Simulation summary

hydroxylated m-ZrO2(-111) (2.3 terminal OH, 2.3 bridging OH and 2.3 H2O per nm²), reaction O-H* + SiH3(NiPr2) → O-SiH3* + HNiPr2 (first ligand exchange), 1.33 nm² cell by r2SCAN+rVV10 (remark: other bonds change too) => Bader charge on the reacting O atom in the transition state -1.30 e, Bader charge on the reacting H atom in the transition state 0.56 e, Bader charge on the reacting Si atom in the transition state 3.02 e, Bader charge on the reacting N atom in the transition state -1.41 e
α-cristobalite SiO2(101) with 4.9 single silanols per nm², reaction O-WF5* + H2S → O-WF4(SH)* + HF (co-reactant's ligand exchange; following O-H* + WF6 → O-WF5* + HF; the grafted W is bonded to one O of the surface), 1.63 nm² cell by r2SCAN+rVV10 (remark: charges from the smooth valence density) => net Bader charge of the reacting O at the TS -1.45 e, net Bader charge of the reacting W at the TS 3.19 e, net Bader charge of the reacting F at the TS -0.74 e, net Bader charge of the reacting S at the TS -0.33 e